Simulation summary

formula  space group  system  theory  remark  result  experimental value
silicon carbide (SiC)  F4̄3m  under a constant hydrostatic tension of 2 GPa  RPBE  -  length of lattice vector a 4.413 Å  SiC (fcc, F-43m) at ambient pressure: a = 4.35 Å
polar orthorhombic (Pca21) Hf0.75Zr0.25O2 with Mg on 6.25% of the cation sites and compensating vacancies on 3.12% of the O sites  -  stress-free, one quasi-random Hf23Zr7Mg2O62 cell  r2SCAN meta-GGA  not checked against measurements  unit-cell dimension a 5.228 Å; lattice constant b 5.044 Å; cell length c 5.082 Å  -
Sr-site-substituted SrTiO₃ in the perovskite structure (4 Ba per 8 f.u.)  -  one quasi-random cell, (110) film clamped to the lattice of SrRuO3, space group Ama2, pseudocubic axes a ≤ b  r²SCAN+rVV10  not checked against measurements; functionals give different space groups; for one orientation of the dopants  length of lattice vector a 3.944 Å; lattice parameter b 3.944 Å; unit-cell dimension c 3.910 Å; cell volume divided by the number of formula units 60.82 Å^3; avg. ∠M–X–M (X = anion linking MX₆ octahedra) 174.7 deg; largest cell-angle deviation Δθ_max from 90° 1.0 deg  -
CuI  F-43m  -  RPBE  -  length of lattice vector a 6.190 Å  -
perovskite compound PbTiO₃  -  (111) film at +2% biaxial strain, space group Cm, pseudocubic axes a ≤ b ≤ c  r²SCAN+rVV10  not checked against measurements  length of lattice vector a 3.979 Å; lattice parameter b 3.979 Å; unit-cell dimension c 4.076 Å; cell volume divided by the number of formula units 64.43 Å^3; avg. ∠M–X–M (X = anion linking MX₆ octahedra) 166.8 deg; largest cell-angle deviation Δθ_max from 90° 2.5 deg  -
Li/Hf co-doped zinc-blende AlN (8.33% Li and 16.7% Hf, as fractions of cation sites)  -  stress-free, one quasi-random Al36Hf8Li4N48 cell  GGA-PBEsol  not checked against measurements  unit-cell dimension a 4.484 Å  -
anion-substituted WZ Zn₀.₆₇Mg₀.₃₃O ([S] = 8.33% of anions)  -  stress-free, one quasi-random Zn32Mg16O44S4 cell  r²SCAN+rVV10  not checked against measurements  unit-cell dimension a 3.282 Å; cell length c 5.244 Å  -
layered h-Zn₀.₆₇Mg₀.₃₃O (constrained flat) with 4.17 cat.% Li and charge-compensating oxygen vacancies (2.08% of O sites)  -  stress-free, one quasi-random Zn30Mg16Li2O47 cell  r²SCAN+rVV10  not checked against measurements  unit-cell dimension a 3.447 Å; cell length c 4.309 Å  -
layered hexagonal (held flat) Zn0.67Mg0.33O with Ga on 4.17% of the cation sites and compensating vacancies on 2.08% of the cation sites  -  stress-free, one quasi-random Zn29Mg16Ga2O48 cell  r²SCAN+rVV10  not checked against measurements  unit-cell dimension a 3.437 Å; cell length c 4.322 Å  -
Be/Sn co-doped zinc-blende AlN (8.33% Be and 8.33% Sn, as fractions of cation sites)  -  stress-free, one quasi-random Al40Be4Sn4N48 cell  DFT-LDA  not checked against measurements  unit-cell dimension a 4.358 Å  -
layered hexagonal (held flat) AlN with Mg on 8.33% of the cation sites and Ti on 8.33% of the cation sites  -  clamped to the wurtzite phase's (0001) plane at -2% biaxial strain, one quasi-random Al40Mg4Ti4N48 cell  r2SCAN meta-GGA  not checked against measurements  unit-cell dimension a 3.088 Å; cell length c 4.539 Å  -
AlN:Zn,Zr (16.7 and 16.7 cat%, respectively), layered hexagonal structure with the layers fixed flat  -  clamped to the wurtzite phase's (0001) plane at +3% biaxial strain, one quasi-random Al32Zn8Zr8N48 cell  GGA-PBEsol  not checked against measurements  unit-cell dimension a 3.322 Å; cell length c 4.460 Å  -